Simulation summary

Zn4SiGe3O12 (R3); rigid-ion Morse (force field); S-wave velocity of the polycrystalline material: 4.279 km/s; Debye temperature (elastic): 676.3 K
Cu6Cs2S2TeSe (#8); PET-OMAD-S (machine-learned potential); S-wave velocity of the polycrystalline material: 1.422 km/s; Debye temperature (elastic): 154.6 K